r2SCAN+rVV10 run on shorted metal-ferroelectric-metal structure of Pca2_1 HfO2(001) with Ti-terminated TiN(111) as top and bottom electrodes, 8 cation planes thick, rock-salt TiN strained to fit the film, abrupt single-domain model, polarization counted from cubic fluorite, with 1 O added for each outermost cation at its top interface, polarized away from the top interface, at the interface that the polarization points toward (remark: not checked against measurements) finished: surface density of contacts between the film's O and the electrode's Ti = 12.7 per nm², closest O(film)···Ti(electrode) contact = 1.98 Å, average O(film)–Ti(electrode) bond length = 2.11 Å, surface density of contacts between the film's Hf and the electrode's Ti = 28.0 per nm², closest Hf(film)···Ti(electrode) contact = 2.85 Å, average Hf(film)–Ti(electrode) bond length = 3.30 Å